Calculated properties

crystal; system; theory; remark; result
uncovered W(110) substrate; one impact of a neutral 35 eV Ar atom, incident perpendicular to a 0 K slab, targeted 0.1 Å from the middle of the widest opening between the top atoms, undeflected path passing 1.57 Å from one top W atom and 1.73 Å from another, depths positive below and negative above the uppermost host atom; r2SCAN molecular dynamics; one trajectory, not a mean; "shortest projectile–atom distance in the 37.9 fs snapshot 1.71 Å; shortest projectile–atom distance in the 78.5 fs snapshot 2.50 Å; shortest projectile–atom distance in the 104.1 fs snapshot 3.09 Å; shortest projectile–atom distance in the 127.6 fs snapshot 3.91 Å; shortest projectile–atom distance in the 151 fs snapshot 4.71 Å"
rhombohedral LaAlO3; cobalt on the aluminum site (Co_Al), μ_tot(q = +1) = 1 μB, μ_tot(q = 0) = 0 μB; HSE06 hybrid DFT; such values missed their lab check; free-to-bound emission linewidth at 0 K (electron capture in charge state +1) 0.51 eV